With rev-vdW-DF2, we obtain for the surface reaction (CH3)2NNH2(ads) → N(CH3)2(ads) + NH2(ads) on CH2CHCH2-covered Ru(0001) (2.9 CH2CHCH2 per nm²) (1.02 nm² surface supercell) (remark: this method missed its lab check on clean surfaces' barriers; any barrier to entering the layer is left out) a TS energy vs. gas-phase reactant of -0.68 eV.

With optB88-vdW//rev-vdW-DF2, we obtain for the dissociation of adsorbed H2O2 into adsorbed OOH and H on CH2CHCH2-precovered Ir(111) (2.9 CH2CHCH2 per nm²) (1.03 nm² surface supercell) (remark: the same calculation in rev-vdW-DF2 missed its lab check on clean surfaces' barriers; any barrier to entering the layer is left out) a TS energy vs. gas-phase reactant of -0.05 eV.

With rev-vdW-DF2, we obtain for the reaction Mo(acac)3* → Mo(acac)2* + acac* on Mo(110) precovered with 4.6 CH3 per nm² (1.75 nm² cell, acac: acetylacetonate) (remark: this method missed its lab check on clean surfaces' barriers; any barrier to entering the layer is left out) a TS energy vs. gas-phase reactant of -1.89 eV.